SnRuTi2 in F-43m
functional: DFT (PBE)
net magnetic moment: 0.50 μB per atom

PaN in P63/mmc
functional: r2SCAN meta-GGA
net magnetic moment: 0.00 μB per atom

RuY2Te2 in I-42d
functional: r2SCAN+rVV10
net magnetic moment: 0.00 μB per atom

CuCsCl2 in Amm2
functional: r2SCAN+rVV10
net magnetic moment: 0.00 μB per atom

Ag2P3 in C2/m
functional: r2SCAN meta-GGA
net magnetic moment: 0.00 μB per atom

ScMoO7P in R3
functional: r2SCAN+U
net magnetic moment: 0.00 μB per atom

AlPO4 in C2
functional: DFT (PBE)
net magnetic moment: 0.00 μB per atom

Sn2Cs2IBr5 in Pmc21
functional: r2SCAN+rVV10
net magnetic moment: 0.00 μB per atom

PdMnLa2O6 in P21/c
functional: r2SCAN meta-GGA
net magnetic moment: 0.00 μB per atom

AlOsMn in P-1
functional: r2SCAN meta-GGA
net magnetic moment: 0.00 μB per atom

Mn5LiN4 in P-42m
functional: r2SCAN meta-GGA
net magnetic moment: 0.41 μB per atom

RbAlSb2 in Pna21
functional: r2SCAN+rVV10
net magnetic moment: 0.00 μB per atom

ZrF3 in Pm-3m
functional: DFT (PBE)
net magnetic moment: 0.25 μB per atom

MnHgTe in P4/nmm
functional: r2SCAN meta-GGA
net magnetic moment: 0.00 μB per atom

MoNa2SiF6 in Fm-3m
functional: HSE06 hybrid DFT
net magnetic moment: 0.00 μB per atom

Rh2NdSi2 in I4/mmm
functional: DFT (PBE)
remark: 4f moments left out
net magnetic moment: 0.00 μB per atom